* monoclinic lanthanum tantalate (LaTaO4) (C2/c): r²SCAN formation energy -3.52 eV/atom
* monoclinic Li2BiO2(OH) (Pm): HSE calculated band gap 2.20 eV